First-principles data

Crystal, Symmetry, System, Theory, Remark, Result
amorphous Al2O3 surface with an OH density of 7.2 nm⁻², -, "reaction O-H* + GaMe3 → O-GaMe2* + CH4 (GaMe3 = trimethylgallium), 1.11 nm² supercell, gas pressure 10 Pa", transition-state theory on rev-vdW-DF2//r2SCAN+rVV10, not checked against measurements; one patch of a glass that a learned potential made; the slab has a lower form, Arrhenius activation energy of desorption of the gaseous product (250 °C) 0.07 eV; log10 of the rate constant of desorption of the gaseous product in s⁻¹ (250 °C) 11.8
"hydroxyl-covered MgO(111) with a starting bridging OH coverage of 13.1 nm⁻², after ligand exchange of 6.6 OH per nm² for Cl", -, "reaction OH(surface) + 1/2 Cl2(g) → Cl(surface) + 1/2 O2(g) + 1/2 H2(g), periodic surface cell, 0.92 nm² in area", r2SCAN+rVV10, not checked against measurements, mean reaction energy (from zero up to this coverage) 1.70 eV
the reaction Ru(cyclo[C(CH(CH2)(CH3))CHCHC(CH3)CHCH])* → Ru* + cyclo[C(CH(CH2)(CH3))CHCHC(CH3)CHCH]* on Ru(10-15), -, -, harmonic transition-state theory on RPBE//rev-vdW-DF2, "the barrier may be far too high, as the path may not begin at the reactant's lowest pose", "log10 of the forward rate constant in s⁻¹ (200 °C) 2.0; log10 of the forward rate constant in s⁻¹ (300 °C) 4.0; log10 of the forward rate constant in s⁻¹ (400 °C) 5.4; log10 of the backward rate constant in s⁻¹ (300 °C, per site at unit coverages) 4.0"
interstitial O in amorphous In-Ga-Zn oxide (In:Ga:Zn = 4:2:3), -, "at a site where it rests at charge 0 as a peroxide ion, with O bonded to In at 2.11 Å, In at 2.29 Å, and O bonded to In at 2.17 Å, In at 2.21 Å", HSE06, "a learned potential made the glass; not checked against measurements, and a related check on crystals missed; a single hole may be bound too weakly; one site in one model", effective correlation energy U -0.52 eV
zircon-type HfSiO4, -, "N_O defect, charge -1, Cs symmetry, local vibrational mode: the 2nd highest of 2, in a phonon gap", RPBE at r2SCAN's lattice, "its lab check passed, but had no case like this; may lie within the host's longitudinal optical band", harmonic wavenumber 688 cm-1
an interstitial H2 molecule in amorphous In-Ga-Zn oxide (In:Ga:Zn = 3:1:2), -, mean over sites beside voids, HSE06 (relaxed in HSE06) + transition-state theory with r2SCAN prefactors, a learned potential made the glass; not checked against measurements, "log10 of the lowest-barrier hop's rate per second (charge 0, from H2 to one H on metal and a hydroxyl, at 100 °C) 5.0; log10 of the lowest-barrier hop's rate per second (charge 0, from H2 to one H on metal and a hydroxyl, at 250 °C) 6.9; log10 of the lowest-barrier hop's rate per second (charge 0, from H2 to one H on metal and a hydroxyl, at 400 °C) 8.0"
amorphous In-Ga-Zn oxide (In:Ga:Zn = 1:4:1), -, "O atom (of a hydroxyl; neighbours Ga at 2.01 Å (which has 5 O), Ga at 2.12 Å (6 O), In at 2.26 Å (5 O); H at 0.989 Å; 0.99 Å from the defect) at interstitial H (charge +1; as a hydroxyl; nearest metals Ga at 2.4 Å, Ga at 2.5 Å, Ga at 2.6 Å, Ga at 2.6 Å and In at 2.7 Å)", LAK on r2SCAN geometries, such values missed their lab check; a learned potential made the glass, quadrupole coupling C_Q of ¹⁷O -4.39 MHz; field-gradient asymmetry η 0.75
GaN, -, "Na_Ga defect, net spin moment: 2 μB for charge 0, 1 μB for charge -1", DD-r2SCAN, "from an extrapolated curve; such barriers missed their lab check, and real ones can be far lower", classical capture barrier from the configuration-coordinate curves (electron capture at charge 0) 1.50 eV; classical capture barrier from the configuration-coordinate curves (hole capture at charge -1) 0.27 eV
Co, "P63/mmc, no. 194", "O bound to a monovacancy, ferromagnetic state", r2SCAN on rescaled RPBE geometries, not checked against measurements; this functional tends to overestimate metals' moments, log10 of the vacancies per host atom needed to trap half of the O (100 °C) -15.9; log10 of the vacancies per host atom needed to trap half of the O (400 °C) -9.3; log10 of the vacancies per host atom needed to trap half of the O (800 °C) -6.2
clean tungsten (110) surface, -, "reaction MoCp2H2 → MoC10H10* + H* + H* (in which further bonds part too; MoCp2H2 = bis(cyclopentadienyl)dihydridomolybdenum), 1.13 nm² of surface per supercell", rev-vdW-DF2//r2SCAN+rVV10, not checked against measurements; other bonds change too; the path is probably at a poor site, reaction energy (from the separated reactants to the adsorbed products) -3.88 eV
K_i in amorphous Al2SiO5, -, EF = Eg/2 above the VBM, r2SCAN, not checked against measurements; a learned potential made the glass, most stable charge state 1 e
the aqueous cleavage of the Si-N bond of Si(OH)3-NH2 (a cluster model of silicon nitride) by two HF, -, "3 further explicit waters, etchant at 1 mol/L, its parts already together, associative path", ωB97M-V/SMD//B3LYP-D4, this method missed its lab check, electronic energy of the reactant complex relative to the separated reactants -75.2 kJ/mol; electronic energy of the first transition state relative to the separated reactants (Si-F forms and H transfer) -73.8 kJ/mol; electronic energy of the intermediate relative to the separated reactants (adduct) -127.4 kJ/mol; electronic energy of the second transition state relative to the separated reactants (Si-N breaks) -91.9 kJ/mol; electronic energy of the product complex relative to the separated reactants -153.6 kJ/mol